Calculated properties

Calculations on FeAsF6 in R-3 with MACE-MPA-0 (machine-learned potential) (remark: not the ground state; doubtful: it relaxed to a cell whose proportions differ from the given one's by over 8%) yield an atomic volume of 16.3 Å3/atom.

Calculations on Ca2TiO4 in I4/mmm with MS2 yield a computed energy band gap of 2.37 eV.

Calculations on Li2AlGaI8 in C2 (-1.5% [001] uniaxial strain) with HSE06 yield a computed energy band gap of 3.79 eV.

Calculations on Ba2Sr2O3 in Cmm2 with HSE06 yield an average nearest-neighbor distance around Sr (CN = 3) of 2.432 Å.

With r2SCAN, we obtain for Ag2ZnSiS2TeSe in Cm a density of 5.083 g/cc, a mean nearest-neighbour (NN) spacing of 2.346 Å, a unit-cell parameter a of 8.052 Å, a length of lattice vector b of 7.634 Å, a lattice parameter c of 7.347 Å and a lattice parameter β (conventional cell) of 123.0 °.

Calculations on half-Heusler HfPtGe (at a pressure of 15 GPa) with PBEsol yield an atomic volume of 17.5 Å3/atom.

With TM, we obtain for CsMg2GaSe4 in I-42m a heat of formation of -0.99 eV atom⁻¹.

Calculations on CsCa4As3 in P4/mmm with r2SCAN yield a density of 2.953 g/cc, a mean nearest-neighbour (NN) spacing of 3.084 Å, a unit-cell parameter a of 5.075 Å, a lattice parameter c of 11.31 Å and an average Ca-site bond length (9 nearest neighbors) of 3.325 Å.